Calculated properties

compound	symmetry	theory	minimum optical phonon frequency ω_min at the Γ point (imaginary modes negative) [cm-1]	average high-frequency dielectric constant	zero-frequency electronic refractive index (directional average)	extraordinary minus ordinary refractive index
FrLaO2	P63/mmc	r2SCAN	31.21	4.041	2.010	-0.077